DFT results

[DFT-HSE06] alpha-alumina [#167], Hf–Ca defect pair (Hf_{Al}–Ca_{Al}), charge +2, spin 1, about C1 symmetry, nucleus: O with 4 Al at 1.87 to 2.20 Å and 1 O at 2.14 Å, with the most spin: principal ¹⁷O hyperfine value (smallest in size) = 14.7 MHz, principal ¹⁷O hyperfine value (middle in size) = 14.8 MHz, principal ¹⁷O hyperfine value (largest in size) = -114 MHz, core-polarization part of the isotropic ¹⁷O hyperfine coupling = 36.2 MHz